Simulation summary

[HSE06 on r²SCAN+rVV10 geometries] a free-standing (001) film of 6 cation layers cut from polar orthorhombic (Pca21) ZrO2, polar axis c, with 1 HCl taken up on each face per 27 Å² cell, faces named by its polarization as cut (remark: not checked against measurements; the film left that phase as it relaxed, and what it became depends on the search): excess energy per surface area (mean of both faces, relative to the crystal and free HCl at 0 K) = 0.213 J/m², energy relative to the bulk monoclinic (P21/c) phase and free HCl at 0 K = 121.7 meV per cation